Simulation summary

## the gas-phase ligand exchange TaHI4 + SiH4 → TaH2I3 + SiH3I
transition-state theory with Eckart tunneling on PW6B95-D3(BJ)//ωB97X-D3(BJ) results
remark: not checked against measurements
log10 rate constant (cm3 molecule-1 s-1, 100 °C, high-P limit): -24.1
log10 rate constant (cm3 molecule-1 s-1, 200 °C, high-P limit): -21.8
log10 rate constant (cm3 molecule-1 s-1, 300 °C, high-P limit): -20.3
log10 rate constant (cm3 molecule-1 s-1, 400 °C, high-P limit): -19.3

## gas-phase ligand exchange TaH3Cp2 + AlCl3 → TaH2Cp2Cl + AlHCl2
transition-state theory with Eckart tunneling on ωB97M-V//ωB97X-D3(BJ) results
remark: not checked against measurements; overstated, as the saddle lies below the reactants; the pair may be trapped as a complex
log10 rate constant (cm3 molecule-1 s-1, 100 °C, high-P limit): -17.3
log10 rate constant (cm3 molecule-1 s-1, 200 °C, high-P limit): -16.1
log10 rate constant (cm3 molecule-1 s-1, 300 °C, high-P limit): -15.9
log10 rate constant (cm3 molecule-1 s-1, 400 °C, high-P limit): -15.8

## gas-phase protolysis Hf(N(CH3)2)3Cp + N2H4 → Hf(N(CH3)2)3(NH2NH) + CpH
transition-state theory with Eckart tunneling on r²SCAN-D4//ωB97X-D3(BJ) results
remark: the same calculation in ωB97M-V missed its lab check on rates
log10 rate constant (cm3 molecule-1 s-1, 100 °C, high-P limit): -23.4
log10 rate constant (cm3 molecule-1 s-1, 200 °C, high-P limit): -21.7
log10 rate constant (cm3 molecule-1 s-1, 300 °C, high-P limit): -20.5
log10 rate constant (cm3 molecule-1 s-1, 400 °C, high-P limit): -19.7

## gas-phase ligand exchange between GeH2Cl2 and AlH3 to form GeH3Cl and AlH2Cl
transition-state theory with Eckart tunneling on PW6B95-D3(BJ)//ωB97X-D3(BJ) results
remark: not checked against measurements; overstated, as the saddle lies below the reactants
log10 rate constant (cm3 molecule-1 s-1, 100 °C, high-P limit): -11.0
log10 rate constant (cm3 molecule-1 s-1, 200 °C, high-P limit): -11.5
log10 rate constant (cm3 molecule-1 s-1, 300 °C, high-P limit): -11.8
log10 rate constant (cm3 molecule-1 s-1, 400 °C, high-P limit): -11.9

## gas-phase ligand exchange between IrCl(CO)3 and SiH2I2 to form IrI(CO)3 and SiH2ClI
transition-state theory with Eckart tunneling on PBE0-D3(BJ)//ωB97X-D3(BJ) results
remark: not checked against measurements
log10 rate constant (cm3 molecule-1 s-1, 100 °C, high-P limit): -21.5
log10 rate constant (cm3 molecule-1 s-1, 200 °C, high-P limit): -20.3
log10 rate constant (cm3 molecule-1 s-1, 300 °C, high-P limit): -19.5
log10 rate constant (cm3 molecule-1 s-1, 400 °C, high-P limit): -18.9

## gas-phase SiH2Cl2 activation by IrH(CO)3 through oxidative addition to yield IrH(SiH2Cl)Cl(CO)3
transition-state theory with Eckart tunneling on PW6B95-D3(BJ)//ωB97X-D3(BJ) results
remark: the same calculation in ωB97M-V missed its lab check on rates; may be far slower at low pressure
log10 rate constant (cm3 molecule-1 s-1, 100 °C, high-P limit): -24.0
log10 rate constant (cm3 molecule-1 s-1, 200 °C, high-P limit): -22.2
log10 rate constant (cm3 molecule-1 s-1, 300 °C, high-P limit): -21.0
log10 rate constant (cm3 molecule-1 s-1, 400 °C, high-P limit): -20.2

## gas-phase ligand exchange between RuOF4 and SiCl4 to form RuOClF3 and SiCl3F
transition-state theory with Eckart tunneling on r²SCAN-D4//ωB97X-D3(BJ) results
remark: not checked against measurements
log10 rate constant (cm3 molecule-1 s-1, 100 °C, high-P limit): -22.0
log10 rate constant (cm3 molecule-1 s-1, 200 °C, high-P limit): -20.5
log10 rate constant (cm3 molecule-1 s-1, 300 °C, high-P limit): -19.5
log10 rate constant (cm3 molecule-1 s-1, 400 °C, high-P limit): -18.7

## gas-phase ligand exchange between MoH(O)2F and SiH4 to form MoH2(O)2 and SiH3F
transition-state theory with Eckart tunneling on PW6B95-D3(BJ)//ωB97X-D3(BJ) results
remark: not checked against measurements
log10 rate constant (cm3 molecule-1 s-1, 100 °C, high-P limit): -21.9
log10 rate constant (cm3 molecule-1 s-1, 200 °C, high-P limit): -20.1
log10 rate constant (cm3 molecule-1 s-1, 300 °C, high-P limit): -18.9
log10 rate constant (cm3 molecule-1 s-1, 400 °C, high-P limit): -18.0